Calculated properties

crystal; space group; case; functional; remark; result
zinc-blende GaP; F-43m; O on P's site next to Zn on Ga's site, net spin 1 μB at charge -1 and 0 μB at charge -2; HISS; "one charge is never the lowest (negative U); the pair isn't bound at some charges; one vibration describes it poorly; such values missed their lab check"; "HR factor, q = -1, starting at the q = -2 geometry 79; effective vibrational energy ħΩ of the charge -1 state along the -1/-2 configuration coordinate 18 meV; HR factor, q = -2, starting at the q = -1 geometry 23; effective vibrational energy ħΩ of the charge -2 state along the -1/-2 configuration coordinate 21 meV; photoluminescence linewidth at 0 K for recombination of a valence-band hole with the defect in charge state -2 0.22 eV"
*CHCHO + *O → *CHCO + *OH on W(110); -; -; optB88-vdW//rev-vdW-DF2; not checked against measurements; ΔE_rxn (species adsorbed separately) 0.73 eV
the transition state of the gas-phase ligand exchange Si(CH3)3(N(CH3)2) + BH3 → SiH(CH3)2(N(CH3)2) + BH2CH3; -; singlet path; ωB97X-D3(BJ); -; "incipient B–C bond distance 1.90 Å; Mayer's bond order for the nascent boron-carbon bond 0.49"
polar orthorhombic (Pca21) HfO2 with Al on 3.12% of the cation sites and F on 1.56% of the anion sites; -; stress-free, one quasi-random Hf31AlO63F cell, uniform polarization reversal with the polar and spacer layers swapping roles; r2SCAN+rVV10; -; "mean anion shift relative to the cation sublattice 0.538 Å; anion effective charge Z_eff averaged over its displacement -1.93 e"
copper; No. 225; substitutional In (Cu site) at the 1/2⟨110⟩ dislocation of edge character, Burgers vector 1/2⟨110⟩, line along ⟨112⟩, glide plane (111), one defect per 8.7 Å of line; GGA-PBEsol; -; "distance between In and its closest neighboring atom at the core 2.56 Å; Löwdin Q(In), core site -1.44 e; distance of the lowest-energy site from the dislocation core centre 4.3 Å; excess Voronoi volume of the lowest-energy site, evaluated in the undecorated dislocation core 5.9 %"
amorphous In2O3; -; In atom (bonded to 5 O at 2.05 to 2.24 Å), defect-free, quenched sample 1; HSE06 on r2SCAN geometries; "such values missed their lab check, which had only other elements; a learned potential made the glass"; ¹¹⁵In C_Q -294 MHz
W adatom defect in free-standing monolayer MoS2 (2H phase); -; -; rev-vdW-DF2; -; most stable charge state for EF at midgap 0.00 e
the gas-phase ion-pair formation e⁻ + AlMe(SH) → AlMe⁺ + SH⁻ + e⁻; -; -; r2SCAN-D4//ωB97X-D3(BJ); not checked against measurements; thermodynamic threshold energy at 0 K 8.20 eV
CpH adsorbed on bare Ru(0001); -; coverage 0.99 per nm², intact; rev-vdW-DF2; -; shortest bond from adsorbate C to surface Ru 2.18 Å
gaseous MoO(Me-amd)2; -; name: bis(N,N'-dimethylacetamidinato)oxomolybdenum; PBE0-D3(BJ)//ωB97X-D3(BJ); "not checked against measurements; the ion is at best metastable"; VDE (anion) 0.42 eV
β-silicon nitride; No. 176; gold substituting for silicon, charge +1, spin 1, about C1 symmetry; r2SCAN on HSE06 geometries; -; "total gold spin population 0.36 electrons; total nitrogen spin population 1.60 electrons; total silicon spin population 0.04 electrons"
a-In–Ga–Zn–O with cation ratio In:Ga:Zn = 1:3:2; -; "O atom (bonded to 2 In and 1 Ga; to 3 In and 1 Ga without the defect; 3.34 Å from the defect) at interstitial H (charge -1; as a hydroxyl; nearest metals Zn at 2.4 Å, In at 2.7 Å, In at 2.8 Å, Ga at 2.8 Å and Ga at 3.0 Å)"; r²SCAN; "such values missed their lab check; a learned potential made the glass; it may ionize in a larger cell; metals trap two of the electrons, and in HSE06 such forms are almost never as stable as charge +1"; "¹⁷O quadrupole coupling constant (C_Q) 4.58 MHz; asymmetry parameter η of the electric field gradient tensor 0.74"
monoclinic HfO2; P21/c; Si on Hf's site, charge -1, spin 1/2, about C1 symmetry, nucleus: O with 3 Hf at 2.07 to 2.15 Å, 2.66 Å from the atom with the most spin; HSE; -; "isotropic ¹⁷O HFCC -26.8 MHz; b(¹⁷O) in A∥ = a + 2b -3.98 MHz; nuclear quadrupole coupling constant of ¹⁷O 0.97 MHz; ηQ 0.23; Voronoi atomic spin population ρ 0.040 electrons; s contribution to the site's PAW-sphere spin magnetisation 0.003 electrons"
reaction Co(tmeda)* → Co(CH3N(CH3)CH2CHN(CH3)CH3)* + H* on Co(0001); -; tmeda: tetramethylethylenediamine; r2SCAN+rVV10//rev-vdW-DF2; "the same calculation in rev-vdW-DF2 missed its lab check; the barrier may be too low, as DFT didn't follow the whole path"; intrinsic activation energy of the surface step, from the adsorbed reactant 1.54 eV
adsorbed NH3 on bare amorphous InGaZnO4; -; coverage 0.86 per nm², intact; r2SCAN+rVV10; one small patch, and a learned potential made the glass; "shortest bond from adsorbate N to surface Zn 2.04 Å; min. d(H···O), H-bond with the adsorbed molecule's N-H as the donor 1.90 Å; largest change in N–H bond distance upon adsorption 0.024 Å"
HfO2:La (Pca2₁, 12.5% cation-site substitution, 3.12% of O sites vacant for charge balance); -; (111) film at 0% biaxial strain, one quasi-random Hf28La4O62 cell; r2SCAN+rVV10; not checked against measurements; "mean static k value at fixed strain 23.6; out-of-plane static dielectric constant at fixed strain 23.2; mean high-frequency relative permittivity 4.67; low-frequency dielectric constant along [100], the long axis, at constant strain 22.3; static dielectric constant along b at fixed strain 23.8; static k value along the polar c axis at fixed strain 24.8"
gaseous In(allyl)Me; -; name: (allyl)(methyl)indium; ωB97M-V//ωB97X-D3(BJ); a structure keeps a stray imaginary mode; change in anion energy upon geometry optimization from the neutral structure -0.41 eV
the reaction CH2CC(O)CHCCC* + O* → CHCC(O)CHCCC* + OH* on Ir(211); -; -; r2SCAN+rVV10//rev-vdW-DF2; "the same calculation in rev-vdW-DF2 missed its lab check; a much lower path may exist"; ETS − EIS, with the reactants adsorbed separately as the initial state 2.18 eV
Cl adsorbed on clean Al(111), coverage 10.9 nm⁻²; -; removal of one surface atom as AlCl2(g), 0.83 nm² cell; rev-vdW-DF2//r2SCAN+rVV10; "not checked against measurements; a rebuilt layer, which a real surface needn't reach; an upper bound"; energy required for removal at the least strongly held site found, any ligands being taken from the surface 2.46 eV
non-crystalline SiO2 carrying 4.1 OH per nm² of surface; -; "F atom (in C2F3O2; bonded to C; one of 3 alike) of the adsorbed product of the step OH* + CF3COOH → O2CCF3* + H2O, coverage 0.69 per nm²"; r2SCAN ΔSCF on r2SCAN+rVV10 geometries; "its lab check passed, but had no case like this; one small patch, and a learned potential made the glass; the surface is metastable, as it has a lower form; the product may have lower forms"; F 1s binding energy (referenced to the vacuum level of the adsorbate-free surface, calibrated to one measured line) 694.03 eV
gas-phase reaction BCl2 → BCl + Cl; -; -; a collision-limit estimate on CCSD(T)//PBE0-D3(BJ); not checked against measurements; "log10(k∞,max/s⁻¹) at 200 °C -19.7; log10(k∞,max/s⁻¹) at 300 °C -13.6; log10(k∞,max/s⁻¹) at 400 °C -9.3"
gaseous PhCF3; -; name: trifluoromethylbenzene; ωB97M-V without VV10//ωB97X-D3(BJ); -; "electric dipole moment 2.86 D; mean static electronic polarizability ⟨α⟩ 12.4 Å³"
clean Pt(111); -; one impact of a neutral 6.8 eV Xe atom, incident at 30° from the normal, on a line that passes 1.24 Å from Pt at the top and 1.32 Å from Pt at the top, slab at 0 K, depths below the host's highest atom, negative above it; r2SCAN molecular dynamics; one trajectory, not a mean; "kinetic energy of the impinging particle at a simulation time of 122.3 fs 2.84 eV; kinetic energy of the impinging particle at a simulation time of 152.3 fs 3.22 eV; kinetic energy of the impinging particle at a simulation time of 210.4 fs 3.51 eV; kinetic energy of the impinging particle at a simulation time of 239.1 fs 3.49 eV; kinetic energy of the impinging particle at a simulation time of 267.8 fs 3.47 eV; kinetic energy of the impinging particle at a simulation time of 325.5 fs 3.42 eV"
BaTiO3 perovskite (1 Ti_Ba + 1 Ba vacancy per 8 f.u.); -; lowest arrangement found, stress-free, space group Pm; DFT-LDA; not checked against measurements; calculated energy gap 1.78 eV